{"compound": "(001) Au₃Cu₂ surface", "space_group": "C2/m, #12", "system": "4.5-Å-thick slab", "method": "r²SCAN+SOC", "remark": "doubtful: the k-mesh, or the interpolation on it, may be too coarse", "work function [eV]": 4.7}
{"compound": "(100) C₄Ti₃W surface", "space_group": "I4/mmm, #139", "system": "6.4-Å-thick slab", "method": "PBEsol", "work function [eV]": 3.9}
{"compound": "(0001) MgNi₃ surface", "space_group": "P6₃/mmc, #194", "system": "6.2-Å-thick slab", "method": "r2SCAN", "work function [eV]": 4.3}
{"compound": "(110) CoPt₃ surface", "space_group": "P4/mmm, #123", "system": "7.7-Å-thick slab", "method": "LDA", "work function [eV]": 5.6}
{"compound": "(100) ordered Zr₀.₇₅Ti₀.₂₅N surface", "space_group": "I4/mmm, #139", "system": "11.2-Å-thick slab", "method": "vdW-DF2", "work function [eV]": 2.9}
{"compound": "Ca4Ag2Ga", "space_group": "R-3m", "system": "(10-11) surface, 8.8 Å film", "method": "optPBE-vdW", "work function [eV]": 2.9}
{"compound": "(101) Cr₄V₅Zn surface", "space_group": "P4/mmm, #123", "system": "11.4-Å-thick slab", "method": "r2SCAN", "work function [eV]": 3.8}
{"compound": "(100) BaInP surface", "space_group": "Pnma, #62", "system": "11.4-Å-thick slab", "method": "r²SCAN+SOC", "work function [eV]": 3.4}